Simulation summary

amorphous indium gallium zinc oxide with an atomic ratio of In:Ga:Zn = 10:1:1, O atom (bonded to 4 In; 2.98 Å from the defect) at interstitial H (charge -1; as H on metal; nearest metals In at 1.9 Å, In at 2.2 Å, In at 2.6 Å, In at 3.2 Å and In at 3.3 Å) by HSE06 on r2SCAN geometries (remark: such values missed their lab check; a learned potential made the glass; usually not the lowest form at this charge) -> ¹⁷O quadrupole coupling constant (C_Q) -1.83 MHz
underdense amorphous InGaZnO4 of density 5.53 g/cm³, O atom (bonded to 1 Ga and 2 Zn; 3.46 Å from the defect) at interstitial H (charge +1; as a hydroxyl; nearest metals Ga at 2.4 Å, Ga at 2.6 Å, Zn at 2.6 Å, Zn at 2.9 Å and Ga at 3.0 Å) by LAK on r2SCAN geometries (remark: such values missed their lab check; a learned potential made the glass) -> ¹⁷O quadrupole coupling constant (C_Q) 2.87 MHz
amorphous In-Zn oxide (In:Zn = 2:1), O atom (bonded to 3 In and 1 Zn; 2.67 Å from the defect) at an O vacancy (charge +2; the missing O was bonded to 3 In and 1 Zn; nearest metals Zn at 1.9 Å, In at 2.1 Å, In at 2.4 Å, In at 2.9 Å and In at 3.3 Å) by HSE06 on r2SCAN geometries (remark: such values missed their lab check; a learned potential made the glass; includes a lasting rearrangement of the glass) -> ¹⁷O quadrupole coupling constant (C_Q) -2.02 MHz
amorphous indium gallium zinc oxide with an atomic ratio of In:Ga:Zn = 1:4:1, O atom (bonded to 2 Ga and 1 Zn at 1.82 to 1.90 Å), defect-free, quenched sample 2 by LAK on r2SCAN geometries (remark: such values missed their lab check; a learned potential made the glass) -> ¹⁷O quadrupole coupling constant (C_Q) 4.79 MHz
amorphous indium gallium zinc oxide with an atomic ratio of In:Ga:Zn = 1:1:2, O atom (bonded to 2 Ga and 1 Zn; 2.93 Å from the defect) at an O vacancy (charge 0; the missing O was bonded to 2 Ga and 1 Zn; nearest metals Ga at 1.5 Å, Ga at 1.8 Å, Ga at 3.2 Å, Zn at 3.3 Å and Zn at 3.4 Å) by LAK on r2SCAN geometries (remark: such values missed their lab check; a learned potential made the glass; includes a lasting rearrangement of the glass) -> ¹⁷O quadrupole coupling constant (C_Q) -5.45 MHz
amorphous In-Ga-Zn oxide (In:Ga:Zn = 4:1:1), O atom (bonded to 2 In and 1 Ga; to 3 In and 1 Ga without the defect; 2.72 Å from the defect) at an O vacancy holding one H (charge +1; as H on metal; the missing O was bonded to 1 In and 2 Ga; nearest metals Ga at 1.8 Å, In at 2.3 Å, Ga at 2.7 Å, In at 3.6 Å and In at 3.6 Å) by HSE06 on r2SCAN geometries (remark: such values missed their lab check; a learned potential made the glass; the sign means little, as η is near 1) -> ¹⁷O quadrupole coupling constant (C_Q) -3.52 MHz
a-In-Ga-O (cation ratio In:Ga = 1:1), O atom (bonded to 3 In and 1 Ga at 2.00 to 2.40 Å), defect-free, quenched sample 2 by r2SCAN with semicore states (remark: such values missed their lab check; a learned potential made the glass) -> ¹⁷O quadrupole coupling constant (C_Q) 3.10 MHz
non-crystalline In2O3, O atom (bonded to 4 In at 2.09 to 2.29 Å), defect-free, quenched sample 4 by LAK on r2SCAN geometries (remark: such values missed their lab check; a learned potential made the glass) -> ¹⁷O quadrupole coupling constant (C_Q) 1.47 MHz
a-In-Ga-O (cation ratio In:Ga = 1:5), O atom (neighbours Ga at 1.85 Å (which has 4 O), Ga at 1.94 Å (6 O), Ga at 1.96 Å (5 O); 3.19 Å from the defect) at an O vacancy holding one H (charge +1; as H on metal; the missing O was bonded to 1 In and 3 Ga; nearest metals Ga at 2.0 Å, In at 2.3 Å, Ga at 2.4 Å, Ga at 2.9 Å and In at 3.6 Å) by LAK on r2SCAN geometries (remark: such values missed their lab check; a learned potential made the glass; the sign means little, as η is near 1) -> ¹⁷O quadrupole coupling constant (C_Q) 4.14 MHz, electric field gradient asymmetry parameter 0.95
a-In-Ga-O (cation ratio In:Ga = 1:2), O atom (bonded to 1 In and 2 Ga at 1.82 to 2.12 Å), defect-free, quenched sample 1 by r2SCAN with semicore states (remark: such values missed their lab check; a learned potential made the glass) -> ¹⁷O quadrupole coupling constant (C_Q) 5.12 MHz
amorphous In-Zn oxide (In:Zn = 5:1), O atom (bonded to 4 In at 2.08 to 2.27 Å), defect-free, quenched sample 1 by HSE06 on r2SCAN geometries (remark: such values missed their lab check; a learned potential made the glass) -> ¹⁷O quadrupole coupling constant (C_Q) 2.91 MHz
a-In-Zn-O (cation ratio In:Zn = 1:3), O atom (bonded to 4 Zn; 2.46 Å from the defect) at interstitial H (charge -1; as H on metal; nearest metals Zn at 1.7 Å, Zn at 1.8 Å, Zn at 2.5 Å, Zn at 2.6 Å and Zn at 3.0 Å) by HSE06 on r2SCAN geometries (remark: such values missed their lab check; a learned potential made the glass; usually not the lowest form at this charge; includes a lasting rearrangement of the glass) -> ¹⁷O quadrupole coupling constant (C_Q) -2.13 MHz
amorphous In-Ga-Zn oxide (In:Ga:Zn = 3:1:1), O atom (bonded to 4 In at 2.11 to 2.18 Å), defect-free, quenched sample 4 by r2SCAN (remark: such values missed their lab check; a learned potential made the glass) -> ¹⁷O quadrupole coupling constant (C_Q) -2.29 MHz, electric field gradient asymmetry parameter 0.48
a-In-Zn-O (cation ratio In:Zn = 1:1), O atom (bonded to 2 In and 2 Zn at 2.04 to 2.25 Å), defect-free, quenched sample 2 by r2SCAN (remark: such values missed their lab check; a learned potential made the glass) -> ¹⁷O quadrupole coupling constant (C_Q) -2.81 MHz, electric field gradient asymmetry parameter 0.12
amorphous indium gallium zinc oxide with an atomic ratio of In:Ga:Zn = 2:2:1, O atom (bonded to 2 In, 1 Ga and 1 Zn; to 1 In, 1 Ga and 2 Zn without the defect; 3.22 Å from the defect) at interstitial H (charge +1; as a hydroxyl; nearest metals In at 2.5 Å, In at 2.7 Å, In at 2.7 Å, In at 2.7 Å and Zn at 2.7 Å) by r2SCAN (remark: such values missed their lab check; a learned potential made the glass; includes a lasting rearrangement of the glass) -> ¹⁷O quadrupole coupling constant (C_Q) -3.17 MHz, electric field gradient asymmetry parameter 0.57
amorphous indium gallium zinc oxide with an atomic ratio of In:Ga:Zn = 3:2:1, O atom (of a hydroxyl; neighbours Ga at 1.92 Å (which has 5 O), In at 2.26 Å (6 O), In at 2.54 Å (6 O); H at 1.028 Å; 1.03 Å from the defect) at interstitial H (charge -1; as a hydroxyl; nearest metals Ga at 2.3 Å, Zn at 2.5 Å, Ga at 2.6 Å, In at 2.8 Å and In at 2.8 Å) by LAK on r2SCAN geometries (remark: such values missed their lab check; a learned potential made the glass; metals trap two of the electrons, and in HSE06 such forms are almost never as stable as charge +1; includes a lasting rearrangement of the glass) -> ¹⁷O quadrupole coupling constant (C_Q) 4.28 MHz, electric field gradient asymmetry parameter 0.33
amorphous indium gallium zinc oxide with an atomic ratio of In:Ga:Zn = 1:3:2, O atom (neighbours Ga at 1.90 Å (which has 3 O), Ga at 1.91 Å (4 O), Zn at 2.17 Å (5 O), In at 2.19 Å (5 O); 2.96 Å from the defect) at an O vacancy (charge 0; the missing O was bonded to 1 In and 2 Ga; nearest metals Ga at 1.5 Å, Ga at 1.6 Å, In at 2.7 Å, Zn at 3.3 Å and In at 3.5 Å) by LAK on r2SCAN geometries (remark: such values missed their lab check; a learned potential made the glass; the sign means little, as η is near 1) -> ¹⁷O quadrupole coupling constant (C_Q) -3.00 MHz, electric field gradient asymmetry parameter 0.85
non-crystalline Ga2O3, O atom (bonded to 3 Ga; 3.69 Å from the defect) (the lower in coupling of 2 such) at interstitial H (charge -1; as H on metal; nearest metals Ga at 1.5 Å, Ga at 2.9 Å, Ga at 2.9 Å, Ga at 3.0 Å and Ga at 3.3 Å) by LAK on r2SCAN geometries (remark: such values missed their lab check; a learned potential made the glass; usually not the lowest form at this charge) -> ¹⁷O quadrupole coupling constant (C_Q) 4.59 MHz
amorphous indium gallium zinc oxide with an atomic ratio of In:Ga:Zn = 2:3:1, O atom (bonded to 1 In and 2 Ga; 1.86 Å from the defect) at interstitial H (charge +1; as a hydroxyl; nearest metals Ga at 2.6 Å, In at 2.6 Å, Ga at 2.7 Å, In at 2.8 Å and In at 3.0 Å) by r2SCAN (remark: such values missed their lab check; a learned potential made the glass; the sign means little, as η is near 1) -> ¹⁷O quadrupole coupling constant (C_Q) -4.12 MHz, electric field gradient asymmetry parameter 1
a-Ga-Zn-O (cation ratio Ga:Zn = 1:5), O atom (bonded to 1 Ga and 2 Zn at 1.83 to 1.94 Å), defect-free, quenched sample 2 by r2SCAN with semicore states (remark: such values missed their lab check; a learned potential made the glass) -> ¹⁷O quadrupole coupling constant (C_Q) 4.85 MHz
amorphous In-Ga-Zn oxide (In:Ga:Zn = 5:1:3), O atom (bonded to 3 In; 2.64 Å from the defect) at interstitial H (charge -1; as H on metal; nearest metals In at 1.8 Å, In at 2.1 Å, Zn at 2.3 Å, In at 3.2 Å and In at 3.3 Å) by HSE06 on r2SCAN geometries (remark: such values missed their lab check; a learned potential made the glass; usually not the lowest form at this charge; includes a lasting rearrangement of the glass) -> ¹⁷O quadrupole coupling constant (C_Q) 4.73 MHz
amorphous indium gallium zinc oxide with an atomic ratio of In:Ga:Zn = 4:2:3, O atom (bonded to 2 In and 2 Ga; 3.00 Å from the defect) at an O vacancy (charge 0; the missing O was bonded to 3 In and 1 Zn; nearest metals In at 1.9 Å, In at 2.2 Å, Zn at 2.3 Å, In at 2.3 Å and Zn at 3.2 Å) by r2SCAN (remark: such values missed their lab check; a learned potential made the glass; it may ionize in a larger cell) -> ¹⁷O quadrupole coupling constant (C_Q) 2.97 MHz, electric field gradient asymmetry parameter 0.39
amorphous In-Ga-Zn oxide (In:Ga:Zn = 2:1:1), O atom (bonded to 1 Ga and 2 Zn; 3.32 Å from the defect) at interstitial H (charge -1; as a hydroxyl; nearest metals Zn at 2.5 Å, Zn at 2.6 Å, In at 2.6 Å, In at 2.8 Å and Ga at 2.8 Å) by LAK on r2SCAN geometries (remark: such values missed their lab check; a learned potential made the glass; metals trap two of the electrons, and in HSE06 such forms are almost never as stable as charge +1; includes a lasting rearrangement of the glass) -> ¹⁷O quadrupole coupling constant (C_Q) 3.73 MHz
amorphous indium gallium zinc oxide with an atomic ratio of In:Ga:Zn = 3:1:2, O atom (bonded to 3 In; 2.47 Å from the defect) at interstitial H (charge -1; as a hydroxyl; nearest metals Ga at 2.3 Å, In at 2.7 Å, In at 2.7 Å, Zn at 3.1 Å and In at 3.2 Å) by LAK on r2SCAN geometries (remark: such values missed their lab check; a learned potential made the glass; metals trap two of the electrons, and in HSE06 such forms are almost never as stable as charge +1; includes a lasting rearrangement of the glass) -> ¹⁷O quadrupole coupling constant (C_Q) 4.82 MHz